Calculated properties

## MnAl2 (P6/mmm)
HSE06 results
remark: not the ground state
atomic volume: 16.6 Å3/atom

## monoclinic Cs₅F₂H₃ (C2/m), +2.4% biaxial strain in the (001) plane
r2SCAN results
calculated Eg (direct): 3.270 eV